DFT results

PuAl3 (Pm-3m) / DFT-LDA / density of states within about 0.4 eV of the Fermi level 1.072 states/eV per atom / shear modulus (Hill average) 72.08 GPa / Young's modulus (Hill average) 171.2 GPa / largest spin moment on one atom 4.742 μB / Poisson's ratio (Hill average) 0.188 / longitudinal speed of sound in a polycrystal 5.018 km/s
SrBiFeNbO6 (R3), -2.25% equibiaxial strain in (0001), other strain components zero / GGA-PBEsol / largest spin moment on one atom 3.458 μB / energy relative to the unstrained cell 12.93 meV/atom / mean in-plane stress, positive in tension -7.723 GPa
Cd2InVAs4 (I-4), -0.75% biaxial strain in the (001) plane / HSE / computed smallest direct gap 0.973 eV / energy relative to the unstrained cell 0.572 meV/atom / mean in-plane stress, positive in tension -0.464 GPa
ZrCoCu4 (F-43m) / WC (remark: doubtful: it includes the strain energy of another functional's geometry) / formation energy -0.07 eV/atom